Calculated properties

We ran scalar-relativistic r2SCAN on a free pair of neutral tantalum and mercury atoms (lowest electronic state found, spin-unrestricted) and found that its net number of unpaired spins at a separation of 2.8 Å is 3.
We ran scalar-relativistic MP2 on an isolated pair of neutral La and Re atoms (lowest electronic state found, spin-unrestricted) (remark: less sure, as one determinant describes the pair poorly; unlike r2SCAN's) and found that its net number of unpaired spins at a separation of 2.2 Å is 0.00.